Relaxed structures from a DFT study of these cases:
- a Ga dangling bond (backed by three N) with added NH2 near the interface of Si3N4 on the polar faces of Al0.25Ga0.75N
- a Ga dangling bond (backed by three N) near the interface of Si3N4 on the polar faces of Al0.25Ga0.75N

They can include metastable forms and reference structures, such as a clean host or a free molecule. Learned potentials proposed many of the starting structures, and made any amorphous part.

A periodic cell (Al20Ga55H22N147Si50, charge +1, net moment 1 μB), relaxed in r2SCAN:
294
Lattice="11.4786 0 0 -0.4415 11.4701 0 -0.3003 -0.2072 23.7841" pbc="T T T"
H 7.263 10.327 0.014
N 10.194 1.207 0.471
N 0.038 6.638 0.539
N 9.171 4.413 0.678
N 6.987 1.987 0.773
N 3.829 2.723 0.834
N 0.745 3.529 0.839
N 6.089 5.035 0.766
N 2.124 8.905 0.828
N 10.56 9.688 0.808
N 4.301 11.087 0.776
N 1.634 0.426 0.944
N 8.3 7.377 0.913
N 5.241 8.049 0.898
N 3.095 5.811 0.958
N 7.464 10.43 0.998
Ga 8.737 2.505 1.239
Ga 10.134 7.867 1.325
Al 9.246 10.973 1.304
Ga 6.535 0.286 1.419
Ga 3.361 0.9 1.436
Al 0.397 1.686 1.352
Ga 5.688 3.195 1.394
Ga 10.945 4.88 1.399
Ga 7.836 5.58 1.443
Al 4.772 6.28 1.444
Ga 1.778 7.064 1.371
Al 0.836 10.192 1.402
Ga 2.57 4.091 1.456
Ga 6.985 8.64 1.534
Ga 3.901 9.337 1.488
N 8.79 2.522 3.244
N 9.227 10.944 3.22
N 0.357 1.761 3.265
N 5.662 3.328 3.35
N 10.963 4.853 3.308
N 10.102 7.849 3.283
N 0.861 10.083 3.311
N 6.527 0.213 3.364
N 3.489 0.961 3.379
N 2.575 4.066 3.398
N 7.824 5.554 3.363
N 4.821 6.334 3.36
N 1.736 7.118 3.36
N 6.947 8.618 3.441
N 3.897 9.326 3.412
Ga 1.682 0.451 3.913
Ga 10.095 1.247 3.932
Ga 6.999 2.02 3.922
Ga 9.2 4.292 3.947
Al 3.041 5.837 3.922
Ga 10.545 9.656 3.919
Ga 3.904 2.761 3.98
Ga 0.801 3.525 3.958
Al 6.088 5.063 3.966
Ga -0.035 6.616 3.985
Ga 8.332 7.349 3.969
Al 5.217 8.085 4.003
Al 2.137 8.863 3.985
Ga 7.457 10.439 3.957
Ga 4.345 11.149 4.024
N 6.108 5.052 5.85
N 2.999 5.853 5.843
N 1.694 0.466 5.885
N 10.097 1.234 5.884
N 6.992 1.965 5.891
N 3.897 2.76 5.923
N 0.775 3.552 5.911
N 9.253 4.306 5.895
N -0.029 6.566 5.935
N 8.338 7.366 5.904
N 5.194 8.132 5.881
N 2.164 8.856 5.885
N 10.537 9.657 5.869
N 7.427 10.459 5.908
N 4.372 11.134 5.977
Al 6.555 0.219 6.513
Ga 3.456 0.971 6.546
Ga 0.382 1.746 6.543
Ga 8.764 2.505 6.506
Ga 5.677 3.267 6.519
Ga 2.568 4.061 6.508
Al 10.982 4.81 6.514
Ga 7.876 5.565 6.489
Ga 4.776 6.325 6.51
Al 1.721 7.102 6.486
Ga 10.114 7.88 6.523
Ga 6.98 8.648 6.492
Al 3.895 9.366 6.505
Ga 0.831 10.147 6.533
Ga 9.214 10.922 6.531
N 6.552 0.221 8.415
N 10.993 4.799 8.412
N 7.832 5.561 8.426
N 1.728 7.102 8.379
N 6.949 8.629 8.437
N 3.924 9.324 8.394
N 3.429 1.01 8.517
N 0.415 1.711 8.514
N 8.761 2.507 8.45
N 5.644 3.293 8.476
N 2.61 4.02 8.47
N 4.828 6.318 8.472
N 10.11 7.917 8.467
N 0.848 10.192 8.506
N 9.22 10.921 8.484
Ga 9.201 4.317 9.022
Al 6.114 5.04 9.04
Ga -0.038 6.61 9.022
Ga 8.319 7.366 9.007
Al 5.228 8.092 9.017
Ga 4.33 11.127 9.012
Al 1.71 0.457 9.127
Ga 10.089 1.24 9.104
Ga 6.985 2 9.084
Al 3.91 2.781 9.062
Ga 0.841 3.526 9.114
Ga 3.022 5.823 9.082
Ga 2.157 8.865 9.099
Ga 7.438 10.409 9.069
Ga 10.561 9.697 9.178
N 9.197 4.316 10.947
N 6.136 5.014 10.936
N -0.015 6.65 10.948
N 8.349 7.388 10.918
N 5.216 8.087 10.907
N 3.918 2.802 10.964
N 2.966 5.849 11.045
N 7.445 10.407 11.029
N 4.287 11.038 10.951
N 1.692 0.459 11.054
N 10.076 1.3 11.054
N 7.041 1.976 11.062
N 0.822 3.504 11.121
N 2.184 8.816 11.075
N 10.564 9.762 11.205
Ga 3.511 0.976 11.489
Ga 10.965 4.875 11.521
Ga 4.792 6.278 11.547
Ga 6.482 0.151 11.58
Al 0.36 1.714 11.632
Al 8.79 2.581 11.578
Ga 5.69 3.247 11.628
Ga 7.869 5.628 11.573
Ga 10.099 7.909 11.598
Ga 6.988 8.599 11.559
Al 3.938 9.268 11.589
Ga 2.602 4.065 11.749
Al 1.667 7.084 11.673
Ga 0.943 10.127 11.84
Ga 9.131 11.03 11.759
H 0.303 1.524 13.218
N 6.078 -0.107 13.397
N 3.766 1.152 13.421
N 8.939 2.948 13.384
N 6.967 8.273 13.445
N 10.786 5.209 13.452
N 8.066 5.775 13.493
N 4.972 6.111 13.457
N 9.985 7.823 13.494
N 4.053 8.69 13.55
N 1.392 7.166 13.553
H 3.168 1.929 13.691
N 5.575 3.164 13.704
N 2.963 4.206 13.687
N 9.003 -0.006 13.799
H 3.313 0.302 13.763
N 1.593 9.866 13.826
H -0.03 4.54 13.871
Si 9.136 4.567 13.932
H 4.29 9.625 13.927
H 6.546 3.369 13.954
Si 8.386 7.419 14.006
Si 5.479 7.621 14.044
Si -0.224 6.848 14.119
Si 4.592 4.64 14.214
Si 5.424 1.25 14.319
H 0.428 2.668 14.297
Si 2.39 8.358 14.32
H 9.3 10.972 14.348
Si 6.928 11.182 14.483
Si 8.783 1.719 14.558
N 0.525 3.399 15.016
N 7.184 1.373 15.076
Si 0.875 10.599 15.132
Si 2.13 3.926 15.168
N 1.51 0.805 15.412
N 10.654 10.643 15.546
N 9.179 4.331 15.603
N 8.456 7.861 15.714
N 4.625 0.438 15.823
N 10.057 1.836 15.769
N 3.302 2.756 15.789
N 5.68 7.651 15.756
N 6.574 10.177 15.801
N 4.709 4.824 15.948
N -0.393 6.799 15.872
Si 10.58 3.458 16.036
N 2.807 8.055 16.01
Si -0.141 0.807 16.144
Si 3.005 1.151 16.209
H 9.019 5.128 16.204
N 1.941 5.276 16.264
Si 7.027 8.591 16.3
Si 9.793 7.591 16.754
Si 4.369 7.933 16.756
N 1.273 10.019 16.765
Si 5.262 10.863 16.8
H 6.386 2.023 16.886
Si 4.557 3.351 16.861
Si 0.475 5.762 17.017
Si 3.443 5.404 17.061
Si -0.378 10.2 17.169
N 4.242 9.567 17.41
N 11.058 4.211 17.472
Si 2.503 9.166 17.468
N 5.696 2.347 17.576
H 6.803 6.045 17.695
N 2.559 1.355 17.837
N 10.287 8.918 17.805
N -0.159 0.32 17.872
N 9.391 6.438 17.947
N 6.859 0.119 18.042
N 4.055 6.702 17.957
N 7.079 8.762 18.015
N 3.492 4.006 18.059
H 1.9 0.673 18.188
H 8.744 2.139 18.497
N 0.594 6.751 18.451
Si 7.92 5.994 18.651
Si 7.371 10.354 18.744
Si 2.655 2.746 18.823
Si 10.052 3.887 18.917
Si 5.928 1.272 19.018
N 9.632 2.207 18.989
N 8.348 4.43 19.197
Si 10.555 6.516 19.234
N 2.099 8.849 19.199
Si 10.348 0.686 19.293
N 8.972 10.67 19.375
Si 10.103 9.298 19.509
Si 6.494 8.125 19.58
Si 4.268 6.285 19.686
N 4.974 -0.052 19.812
N 1.277 3.035 19.833
Si 1.596 7.271 19.802
N 10.92 4.982 19.94
N 3.793 2.32 20.001
N 5.415 4.906 20.014
N 2.556 5.86 20.129
N 7.492 6.861 20.108
N 4.886 7.925 20.134
N 6.391 2.483 20.23
N 9.891 7.773 20.182
N 6.632 9.754 20.179
Si 7.108 4.048 20.297
N 2.133 0.324 20.374
Si 1.712 10.068 20.442
Si 1.112 4.661 20.48
N -0.033 9.89 20.461
Si 4.89 3.377 20.622
Si 3.767 0.75 20.655
Si 4.777 9.742 20.663
Si 1.116 1.597 20.921
N 10.978 0.937 21.006
H -0.395 10.701 20.98
Si 8.685 7.375 21.333
N 0.699 7.372 21.419
H 0.163 8.24 21.381
N 3.133 9.885 21.533
Si 7.255 10.099 21.777
N 8.358 0.289 22.016
N 7.343 4.325 22.034
N 0.77 4.837 22.192
N 9.541 6.033 22.22
N 8.199 8.75 22.181
N 4.068 0.95 22.332
N 4.505 3.658 22.276
N 5.525 10.154 22.265
H 7.556 0.83 22.361
Si 9.798 1.261 22.38
N 1.661 2.302 22.401
N 10.104 3.042 22.378
H 5.47 6.147 22.39
Si -0.171 6.249 22.507
Si 8.953 4.409 22.69
Si 5.765 4.758 22.8
Si 4.046 10.836 22.813
Si 3.419 2.42 22.899
Si 0.361 3.355 22.901
H 1.901 8.677 23.591
H 10.205 9.455 23.568
H 7.942 7.329 23.686
H 4.972 7.905 23.661

A periodic cell (Al20Ga55H22N147Si50, charge +2), relaxed in r2SCAN:
294
Lattice="11.4786 0 0 -0.4415 11.4701 0 -0.3003 -0.2072 23.7841" pbc="T T T"
H 7.26 10.323 0.014
N 10.195 1.206 0.469
N 0.036 6.639 0.538
N 9.171 4.412 0.677
N 6.987 1.986 0.779
N 3.83 2.722 0.834
N 0.743 3.529 0.841
N 6.088 5.034 0.764
N 2.125 8.906 0.825
N 10.561 9.688 0.805
N 4.3 11.087 0.778
N 8.3 7.376 0.911
N 5.24 8.049 0.895
N 1.636 0.429 0.959
N 3.092 5.81 0.962
N 7.464 10.428 0.997
Ga 8.739 2.506 1.244
Ga 10.131 7.868 1.328
Al 9.245 10.971 1.306
Ga 6.537 0.281 1.425
Ga 3.371 0.903 1.444
Al 0.389 1.694 1.357
Ga 5.688 3.197 1.398
Ga 10.943 4.881 1.402
Ga 7.836 5.58 1.444
Al 4.775 6.281 1.444
Ga 1.774 7.067 1.374
Al 0.834 10.183 1.404
Ga 2.568 4.087 1.46
Ga 6.985 8.638 1.536
Ga 3.901 9.335 1.491
N 8.791 2.521 3.242
N 9.227 10.943 3.219
N 0.359 1.759 3.264
N 5.663 3.327 3.349
N 10.963 4.853 3.308
N 10.103 7.85 3.282
N 0.861 10.086 3.309
N 6.528 0.214 3.365
N 3.488 0.962 3.381
N 2.576 4.067 3.398
N 7.824 5.554 3.362
N 4.819 6.334 3.358
N 1.736 7.118 3.358
N 6.947 8.618 3.441
N 3.897 9.327 3.411
Ga 1.682 0.451 3.922
Ga 10.094 1.245 3.934
Ga 7 2.019 3.927
Ga 9.199 4.293 3.948
Al 3.042 5.838 3.927
Ga 10.544 9.656 3.921
Ga 3.905 2.762 3.983
Ga 0.8 3.526 3.961
Al 6.088 5.064 3.966
Ga -0.036 6.617 3.986
Ga 8.332 7.35 3.971
Al 5.217 8.085 4.005
Al 2.138 8.865 3.987
Ga 7.457 10.438 3.96
Ga 4.346 11.148 4.028
N 6.108 5.053 5.849
N 2.999 5.854 5.843
N 1.695 0.467 5.888
N 10.097 1.234 5.883
N 6.993 1.966 5.892
N 3.897 2.761 5.923
N 0.776 3.553 5.91
N 9.254 4.306 5.895
N -0.028 6.567 5.934
N 8.339 7.366 5.904
N 5.195 8.133 5.882
N 2.165 8.857 5.885
N 10.538 9.658 5.869
N 7.427 10.46 5.909
N 4.372 11.135 5.978
Al 6.557 0.22 6.514
Ga 3.457 0.972 6.549
Ga 0.382 1.747 6.544
Ga 8.765 2.506 6.507
Ga 5.678 3.269 6.519
Ga 2.568 4.063 6.51
Al 10.983 4.811 6.514
Ga 7.877 5.566 6.489
Ga 4.777 6.326 6.511
Al 1.722 7.103 6.487
Ga 10.115 7.881 6.523
Ga 6.98 8.648 6.493
Al 3.895 9.367 6.507
Ga 0.832 10.147 6.534
Ga 9.215 10.923 6.531
N 6.553 0.222 8.417
N 8.763 2.509 8.45
N 10.994 4.8 8.411
N 7.833 5.562 8.426
N 1.729 7.104 8.378
N 6.95 8.63 8.438
N 3.926 9.326 8.396
N 3.432 1.011 8.52
N 0.416 1.712 8.514
N 5.644 3.295 8.475
N 2.611 4.022 8.469
N 4.83 6.32 8.471
N 10.11 7.917 8.466
N 0.849 10.193 8.506
N 9.221 10.922 8.484
Ga 9.203 4.319 9.02
Al 6.115 5.042 9.038
Ga -0.037 6.611 9.02
Ga 8.32 7.367 9.005
Al 5.23 8.093 9.016
Ga 4.332 11.128 9.012
Al 1.71 0.459 9.126
Ga 10.091 1.242 9.101
Ga 6.987 2.004 9.078
Al 3.91 2.784 9.062
Ga 0.843 3.527 9.114
Ga 3.024 5.825 9.08
Ga 2.157 8.865 9.096
Ga 7.44 10.41 9.066
Ga 10.562 9.697 9.174
N 9.199 4.318 10.947
N 6.138 5.015 10.935
N -0.014 6.651 10.948
N 8.35 7.39 10.918
N 5.218 8.088 10.908
N 3.918 2.805 10.964
N 2.968 5.853 11.042
N 7.446 10.409 11.03
N 4.291 11.039 10.958
N 1.692 0.462 11.053
N 10.078 1.302 11.053
N 7.042 1.982 11.058
N 0.824 3.507 11.121
N 2.184 8.818 11.074
N 10.565 9.762 11.205
Ga 3.51 0.98 11.484
Ga 10.968 4.875 11.517
Ga 4.793 6.278 11.543
Ga 6.488 0.16 11.561
Al 0.362 1.717 11.632
Al 8.792 2.583 11.571
Ga 5.689 3.249 11.622
Ga 7.87 5.629 11.566
Ga 10.101 7.909 11.593
Ga 6.989 8.601 11.555
Al 3.937 9.267 11.581
Al 1.669 7.085 11.668
Ga 9.136 11.031 11.747
Ga 2.602 4.073 11.751
Ga 0.944 10.13 11.832
H 0.298 1.525 13.219
N 6.099 -0.054 13.394
N 3.755 1.155 13.419
N 8.939 2.949 13.382
N 6.969 8.283 13.448
N 10.789 5.208 13.451
N 8.07 5.78 13.491
N 4.985 6.11 13.456
N 9.986 7.818 13.493
N 1.392 7.169 13.551
N 4.056 8.694 13.551
H 3.16 1.937 13.684
N 5.571 3.161 13.709
N 2.956 4.228 13.678
N 9.005 -0.004 13.803
H 3.296 0.309 13.76
N 1.596 9.868 13.828
H -0.025 4.538 13.867
Si 9.141 4.568 13.929
H 4.28 9.623 13.944
H 6.542 3.368 13.959
Si 8.386 7.424 14.006
Si 5.482 7.622 14.041
Si -0.22 6.845 14.117
Si 4.581 4.642 14.212
Si 5.397 1.275 14.321
H 0.43 2.664 14.3
Si 2.387 8.36 14.31
H 9.305 10.972 14.348
Si 6.935 11.184 14.488
Si 8.801 1.719 14.551
N 0.53 3.394 15.019
N 7.191 1.375 15.078
Si 0.87 10.596 15.131
Si 2.141 3.917 15.157
N 1.505 0.801 15.413
N 10.648 10.641 15.545
N 9.182 4.332 15.601
N 8.457 7.863 15.715
N 4.625 0.438 15.824
N 10.058 1.837 15.772
N 3.315 2.742 15.77
N 5.682 7.652 15.757
N 6.565 10.177 15.796
N 4.704 4.825 15.95
N -0.39 6.799 15.874
Si 10.584 3.458 16.035
N 2.809 8.053 16.009
Si -0.14 0.806 16.146
Si 2.992 1.16 16.213
H 9.018 5.128 16.203
N 1.943 5.271 16.266
Si 7.027 8.59 16.299
Si 9.795 7.589 16.753
Si 4.37 7.922 16.758
N 1.266 10.011 16.765
Si 5.26 10.867 16.797
H 6.386 2.033 16.9
Si 4.537 3.345 16.851
Si 0.476 5.757 17.016
Si 3.444 5.398 17.065
Si -0.385 10.198 17.168
N 4.231 9.567 17.399
N 11.057 4.21 17.475
Si 2.493 9.159 17.47
N 5.676 2.336 17.576
H 6.803 6.045 17.694
N 2.551 1.353 17.84
N 10.283 8.915 17.808
N -0.165 0.316 17.873
N 6.851 0.117 18.042
N 9.393 6.44 17.95
N 4.051 6.702 17.96
N 7.073 8.766 18.013
N 3.489 4.007 18.066
H 1.923 0.655 18.214
H 8.74 2.139 18.507
N 0.597 6.748 18.453
Si 7.922 5.991 18.648
Si 7.367 10.356 18.746
Si 2.656 2.743 18.822
Si 10.053 3.884 18.917
Si 5.914 1.267 19.019
N 9.632 2.206 18.994
N 8.351 4.43 19.199
Si 10.558 6.515 19.235
N 2.1 8.846 19.201
Si 10.347 0.686 19.294
N 8.968 10.671 19.377
Si 10.098 9.302 19.507
Si 6.495 8.127 19.578
Si 4.268 6.281 19.686
N 4.971 -0.063 19.815
N 1.286 3.033 19.845
Si 1.598 7.267 19.804
N 10.928 4.981 19.939
N 3.806 2.307 19.989
N 5.42 4.907 20.013
N 2.559 5.861 20.137
N 7.498 6.865 20.106
N 4.887 7.922 20.133
N 6.393 2.483 20.219
N 9.887 7.773 20.184
N 6.631 9.753 20.181
Si 7.112 4.047 20.298
N 2.132 0.318 20.378
Si 1.71 10.064 20.447
Si 1.122 4.658 20.486
N -0.037 9.885 20.463
Si 4.888 3.378 20.617
Si 3.765 0.744 20.657
Si 4.776 9.734 20.67
Si 1.114 1.592 20.925
N 10.977 0.931 21.008
H -0.401 10.694 20.986
Si 8.684 7.372 21.341
N 0.686 7.368 21.412
H 0.16 8.242 21.383
N 3.13 9.878 21.537
Si 7.254 10.1 21.779
N 8.355 0.289 22.017
N 7.343 4.322 22.033
N 0.771 4.834 22.195
N 9.541 6.028 22.217
N 8.198 8.749 22.183
N 4.069 0.946 22.332
N 4.503 3.654 22.27
N 5.523 10.151 22.266
H 7.554 0.828 22.368
Si 9.796 1.259 22.382
N 1.658 2.292 22.409
N 10.104 3.04 22.374
H 5.468 6.144 22.386
Si -0.173 6.245 22.513
Si 8.952 4.404 22.692
Si 5.763 4.757 22.799
Si 4.046 10.833 22.818
Si 3.42 2.416 22.901
Si 0.36 3.352 22.904
H 1.904 8.675 23.588
H 10.204 9.454 23.565
H 7.938 7.328 23.686
H 4.973 7.905 23.659

A periodic cell (Al20Ga55H22N147Si50, charge +1, net moment 1 μB), relaxed in r2SCAN:
294
Lattice="11.4786 0 0 -0.4415 11.4701 0 -0.3003 -0.2072 23.7841" pbc="T T T"
H 7.268 10.326 0.017
N 10.194 1.207 0.476
N 0.037 6.64 0.544
N 9.171 4.414 0.682
N 6.988 1.987 0.781
N 3.831 2.721 0.841
N 0.745 3.529 0.847
N 6.089 5.035 0.77
N 2.124 8.905 0.835
N 10.561 9.688 0.814
N 4.303 11.086 0.781
N 1.635 0.424 0.944
N 3.099 5.811 0.942
N 8.301 7.378 0.916
N 5.242 8.049 0.904
N 7.465 10.429 1.002
Ga 8.738 2.506 1.242
Ga 10.136 7.867 1.327
Al 9.247 10.973 1.307
Ga 6.536 0.285 1.422
Ga 3.358 0.9 1.438
Al 0.403 1.684 1.354
Ga 5.688 3.196 1.397
Ga 10.947 4.881 1.401
Ga 7.834 5.581 1.444
Al 4.762 6.277 1.445
Ga 1.79 7.056 1.368
Al 0.838 10.194 1.406
Ga 2.577 4.105 1.456
Ga 6.984 8.639 1.536
Ga 3.9 9.335 1.491
N 8.79 2.523 3.249
N 9.226 10.944 3.224
N 0.357 1.76 3.27
N 10.963 4.854 3.31
N 10.101 7.85 3.287
N 0.86 10.082 3.319
N 6.528 0.213 3.369
N 3.492 0.96 3.384
N 5.662 3.328 3.356
N 2.576 4.063 3.403
N 7.825 5.555 3.366
N 4.824 6.337 3.367
N 1.735 7.119 3.365
N 6.948 8.62 3.446
N 3.898 9.327 3.417
Ga 1.684 0.451 3.91
Ga 10.095 1.247 3.931
Ga 6.999 2.021 3.922
Ga 9.201 4.295 3.945
Al 3.043 5.838 3.914
Ga 10.545 9.656 3.918
Ga 3.903 2.76 3.981
Ga 0.803 3.527 3.954
Al 6.088 5.066 3.965
Ga -0.033 6.618 3.983
Ga 8.332 7.351 3.969
Al 5.218 8.085 4.007
Al 2.138 8.862 3.986
Ga 7.456 10.44 3.959
Ga 4.346 11.149 4.026
N 3.001 5.853 5.842
N 1.697 0.467 5.89
N 10.096 1.232 5.886
N 6.992 1.966 5.895
N 3.898 2.757 5.929
N 0.774 3.554 5.91
N 9.253 4.309 5.896
N 6.109 5.053 5.851
N -0.029 6.568 5.936
N 8.336 7.368 5.908
N 5.195 8.136 5.89
N 2.168 8.857 5.889
N 10.534 9.658 5.871
N 7.425 10.461 5.914
N 4.374 11.135 5.984
Al 6.556 0.221 6.516
Ga 3.46 0.968 6.548
Ga 0.382 1.749 6.532
Ga 8.765 2.508 6.5
Ga 5.677 3.27 6.514
Ga 2.568 4.063 6.502
Al 10.983 4.812 6.509
Ga 7.875 5.566 6.487
Ga 4.776 6.326 6.507
Al 1.723 7.102 6.48
Ga 10.114 7.88 6.52
Ga 6.98 8.651 6.497
Al 3.896 9.369 6.511
Ga 0.83 10.145 6.524
Ga 9.212 10.921 6.531
N 6.553 0.226 8.425
N 8.765 2.512 8.447
N 10.996 4.802 8.408
N 7.83 5.564 8.427
N 1.73 7.104 8.374
N 6.949 8.636 8.447
N 3.928 9.331 8.408
N 3.435 1.002 8.534
N 0.414 1.713 8.505
N 5.643 3.297 8.474
N 2.611 4.021 8.466
N 4.83 6.32 8.472
N 10.108 7.915 8.465
N 0.843 10.186 8.497
N 9.213 10.919 8.489
Ga 9.205 4.324 9.014
Al 6.114 5.043 9.039
Ga -0.036 6.611 9.015
Ga 8.318 7.367 9.006
Al 5.229 8.091 9.019
Ga 4.344 11.125 9.031
Al 1.698 0.451 9.104
Ga 10.089 1.241 9.091
Ga 6.989 2.014 9.07
Al 3.91 2.786 9.055
Ga 0.843 3.527 9.107
Ga 3.023 5.825 9.077
Ga 2.154 8.864 9.092
Ga 7.433 10.414 9.082
Ga 10.558 9.693 9.17
N 9.202 4.327 10.94
N 6.134 5.011 10.941
N -0.012 6.653 10.942
N 8.346 7.39 10.918
N 5.215 8.085 10.909
N 1.671 0.446 11.022
N 10.075 1.296 11.043
N 7.052 2.006 11.047
N 3.916 2.798 10.961
N 2.965 5.854 11.034
N 4.317 11.043 11.008
N 0.822 3.502 11.114
N 2.185 8.821 11.071
N 7.427 10.424 11.06
N 10.559 9.756 11.199
Ga 3.48 0.974 11.421
Ga 10.973 4.878 11.515
Ga 4.787 6.275 11.549
Ga 6.503 0.215 11.597
Al 0.357 1.712 11.611
Al 8.805 2.592 11.553
Ga 5.684 3.246 11.621
Ga 7.869 5.629 11.578
Ga 10.099 7.903 11.597
Ga 6.986 8.599 11.561
Al 3.936 9.257 11.588
Al 1.669 7.085 11.669
Ga 2.596 4.077 11.76
Ga 0.932 10.12 11.828
Ga 9.137 11.025 11.752
H 0.317 1.5 13.2
N 3.543 1.066 13.374
N 8.999 2.941 13.362
N 10.806 5.212 13.446
N 6.972 8.266 13.443
N 6.168 0.266 13.484
N 8.081 5.766 13.496
N 4.987 6.106 13.453
N 1.391 7.181 13.544
N 9.989 7.826 13.493
H 2.858 1.772 13.632
N 4.065 8.702 13.551
H 3.134 0.165 13.657
N 5.498 3.101 13.736
N 2.951 4.227 13.656
N 9.029 -0.009 13.785
N 1.6 9.877 13.83
H -0.001 4.548 13.863
Si 9.164 4.569 13.929
H 6.478 3.206 14.021
Si 8.393 7.416 14.005
Si 5.49 7.609 14.043
H 4.271 9.607 14
Si -0.216 6.854 14.118
Si 4.554 4.651 14.209
Si 5.048 1.312 14.305
H 0.451 2.658 14.301
Si 2.387 8.355 14.322
H 9.306 10.938 14.339
Si 8.976 1.716 14.527
Si 6.959 11.292 14.571
N 0.56 3.402 15.001
Si 2.173 3.911 15.137
Si 0.869 10.582 15.146
N 7.434 1.427 15.268
N 1.507 0.79 15.428
N 9.222 4.317 15.595
N 10.652 10.634 15.566
N 3.364 2.696 15.725
N 8.458 7.873 15.71
N 4.577 0.405 15.812
N 10.147 1.843 15.78
N 5.683 7.66 15.754
N 6.535 10.191 15.768
N 4.688 4.817 15.942
N -0.386 6.804 15.871
Si 10.637 3.474 16.04
N 2.808 8.052 16.006
Si -0.1 0.788 16.189
H 9.032 5.099 16.208
N 1.949 5.265 16.247
Si 2.968 1.16 16.252
Si 7.026 8.602 16.289
Si 9.793 7.586 16.755
Si 4.367 7.924 16.756
N 1.271 10.003 16.774
Si 5.236 10.852 16.804
H 6.381 2.042 16.902
Si 4.529 3.337 16.852
Si 0.496 5.766 17.014
Si 3.439 5.395 17.062
Si -0.378 10.18 17.188
N 4.237 9.558 17.415
N 11.085 4.218 17.481
Si 2.501 9.15 17.478
N 5.672 2.34 17.578
H 6.808 6.043 17.688
N 10.277 8.907 17.816
N -0.15 0.3 17.896
N 2.526 1.37 17.861
N 9.393 6.428 17.941
N 6.844 0.12 18.028
N 4.051 6.699 17.956
N 7.074 8.779 18.001
N 3.477 4.002 18.054
H 1.947 0.655 18.275
N 0.602 6.755 18.449
H 8.739 2.144 18.528
Si 7.921 5.989 18.649
Si 7.364 10.362 18.744
Si 2.651 2.761 18.837
Si 10.061 3.89 18.92
Si 5.911 1.277 19.018
N 9.648 2.207 18.981
N 8.35 4.425 19.197
Si 10.56 6.517 19.229
N 2.098 8.848 19.208
Si 10.351 0.684 19.308
N 8.965 10.673 19.377
Si 10.094 9.294 19.52
Si 6.492 8.127 19.573
Si 4.268 6.279 19.688
N 4.966 -0.055 19.81
Si 1.597 7.269 19.812
N 1.275 3.038 19.85
N 10.921 4.987 19.942
N 3.797 2.315 20.002
N 5.417 4.904 20.018
N 2.558 5.861 20.138
N 7.49 6.864 20.097
N 4.885 7.925 20.129
N 6.394 2.48 20.229
N 9.891 7.766 20.182
N 6.627 9.756 20.175
Si 7.107 4.048 20.299
N 2.129 0.321 20.389
Si 1.11 4.664 20.491
N -0.039 9.889 20.467
Si 1.708 10.066 20.454
Si 4.892 3.375 20.626
Si 3.765 0.748 20.663
Si 4.772 9.738 20.666
Si 1.116 1.599 20.934
N 10.977 0.935 21.016
H -0.398 10.703 20.984
Si 8.683 7.371 21.33
N 0.698 7.372 21.425
H 0.157 8.236 21.382
N 3.133 9.882 21.538
Si 7.253 10.099 21.776
N 8.357 0.288 22.02
N 7.344 4.325 22.036
N 0.764 4.838 22.199
N 9.538 6.033 22.224
N 8.197 8.75 22.174
N 4.07 0.949 22.338
N 4.507 3.654 22.279
N 5.524 10.153 22.264
H 7.553 0.829 22.362
Si 9.796 1.262 22.389
N 1.663 2.304 22.411
N 10.103 3.041 22.382
H 5.472 6.148 22.394
Si -0.173 6.25 22.514
Si 8.953 4.408 22.694
Si 5.763 4.759 22.804
Si 4.046 10.835 22.819
Si 3.42 2.42 22.906
Si 0.363 3.357 22.91
H 1.902 8.678 23.598
H 10.21 9.457 23.573
H 7.942 7.328 23.689
H 4.97 7.901 23.667
